Simulation summary

Q: What does r2SCAN ΔSCF on r2SCAN+rVV10 geometries give for a surface Mo atom (bonded to H and 10 Mo, and to Si of the adsorbate; level with the adsorbate-free surface's top heavy atom; one of 2 alike) beside reacted SiH3Cl (split into SiH2 (on Mo), H (on Mo) and Cl (on Mo)) on clean Mo(110) (coverage 0.89 per nm²) (remark: its lab check passed, but had no case like this; other products may be lower)?
A: The Mo 3d5/2 core-level binding energy relative to EF (calibrated against one experimental peak) is 227.62 eV, the XPS chemical shift of Mo 3d5/2 from the substrate component is -0.28 eV, the initial-state part of BE(Mo 3d5/2) − BE(substrate Mo 3d5/2) is -0.25 eV and the final-state term of ΔEB(Mo 3d5/2) relative to the substrate peak is -0.03 eV.